First-principles data

| Crystal | Symmetry | Method | C_abs/V of a small sphere in water (400–700 nm) [μm²/μm³] | C_abs/V of a small sphere in water (700–1350 nm) [μm²/μm³] |
|---|---|---|---|---|
| GdOs₂GeSi | I4mm | r²SCAN | 15 | 9.2 |
| Mn₂Fe₇ | P-3m1 | r²SCAN | 17 | 7.4 |
| CrMn₆GaN₂ | P4/mmm | r²SCAN | 14 | 6.9 |
| Ca₂RhZn₃Ge₄ | P-4m2 | r²SCAN | 18 | 5.4 |
| Ba₄IrGa₃ | Pmm2 | r²SCAN | 21 | 7.1 |
| Ca4Au | Pm-3m | r²SCAN | 60 | 6.4 |
| CaNbGe₃ | P6₃/mmc | r²SCAN | 12 | 4.5 |
| AlGe | Cmc2₁ | r²SCAN | 9.2 | 1.2 |
| Mg₂PdPt₉ | P4/mmm | r²SCAN | 15 | 2.6 |
| Ag₃HfF₈ | Pm-3m | r²SCAN | 2.7 | 0.47 |
| Ba₂AlSbAs | P2₁/m | r²SCAN+rVV10 | 11 | 7.7 |
| Y₃Au₄Ga₂ | C2/m | r²SCAN | 25 | 5.5 |
| NiPt₂Te₆ | C2/m | r²SCAN+rVV10 | 17 | 5.2 |
| CaAu₁₁Ga | C2/m | r²SCAN | 26 | 3.3 |
| SrPt₂Al₃ | C2/m | r²SCAN | 30 | 4.2 |
| TaPd₂Pt₄ | C2/m | r²SCAN | 10 | 3.2 |